Calculated properties

| Crystal | Symmetry | Case | Method | Remark | Result |
|---|---|---|---|---|---|
| reactant complex of the gas-phase reaction Mo(N(CH3)2)4 + cyclo[OSiH2OSiH2] → Mo(OSiH2OSiH2N(CH3)2)(N(CH3)2)3 | - | singlet; second reactant: a molecular model of a siloxane ring of two Si; surface modeled: silica | r2SCAN-D4//ωB97X-D3(BJ) (ωB97X-V for some structures) | not checked against measurements | H(298 K) − ΣH(free reactants, 298 K) -82.4 kJ mol⁻¹ |
| N2 on C6H6-precovered Mo(110) (1.7 C6H6/nm²) | - | slab cell with a surface area of 1.75 nm² | rev-vdW-DF2 | - | minimum adsorbate–surface N–Mo distance 2.07 Å; N–N bond length in the adsorbate 1.33 Å |
| ordered In0.125Al0.875N | #8 | Pd_In, atomically ordered alloy | DFT-r2SCAN | the spin is unsure | N_unpaired (q = +2) 1; N_unpaired (q = +1) 2; N_unpaired (q = 0) 3; N_unpaired (q = -1) 2; N_unpaired (q = -2) 1; N_unpaired (q = -3) 0.0 |
| the reaction IrCp(CO)2* → IrCp(CO)* + CO* on Ir(111) precovered with 1.9 (Cp) per nm² | - | 1.61 nm² cell | harmonic transition-state theory on rev-vdW-DF2 | this method missed its lab check on clean surfaces' barriers; an adsorbate's ring lies on the surface, and has nearly left its metal; the layer has a lower arrangement that the search missed; may be too fast, as any rise to the separated fragments isn't counted | log₁₀ of the forward rate constant kf (s⁻¹) at 200 °C 12.5; log₁₀ of the forward rate constant kf (s⁻¹) at 300 °C 12.8; log₁₀ of the forward rate constant kf (s⁻¹) at 400 °C 13.0 |